α-Al2O3 (R-3c), Mo on Al's site, net spin 0 μB at charge +3 and 1 μB at charge +2; HSE06; mass-weighted displacement ΔQ between the charge states (+3/+2) 1.23 amu^½ Å; largest displacement of an atom between the charge states (+3/+2) 0.12 Å